First-principles data

Crystal	Space group	Theory	Remark	Result	experiment
PdP2	#15	optB88-vdW//rev-vdW-DF2	not checked against measurements; counts from a falsely ferromagnetic state of an element	energy of formation (from solid Pd and black phosphorus) -0.4 eV per atom	-
WCl6	R-3	r2SCAN+rVV10//rev-vdW-DF2	not checked against measurements; has imaginary modes	energy of formation -1.1 eV per atom	formation enthalpy -142 kcal/mol, or -0.88 eV/atom (298 K)